First-principles data

orthorhombic RbNp2Cl11 (Ibam) / r²SCAN+U / sizes of spin moments (with spin-orbit coupling, Np) 2.03 μB
monoclinic Li5NpO6 (C2/m) / r²SCAN / electron density of states mass 46 m_e / effective density of conduction states at 300 K 7.8e+21 per cm³ / distance to the next conduction band 0.76 eV / hole mass 2.0 m_e / hole density of states mass 4.1 m_e / effective density of valence states at 300 K 2.1e+20 per cm³
tetragonal MgNiAs (P4/nmm) / r²SCAN / electrons per atom (filled shells, Ni 3d) 9.0 / band centre from the Fermi level (filled shells, Ni 3d) -1.95 eV / electrons per atom (filled shells, As 4s) 1.7 / band centre from the Fermi level (filled shells, As 4s) -12.01 eV / electrons per atom (filled shells, As 4p) 4.4 / band centre from the Fermi level (filled shells, As 4p) -4.22 eV
orthorhombic SmCo2Al8 (Pbam) / r²SCAN / states at the Fermi level 0.36 per eV per atom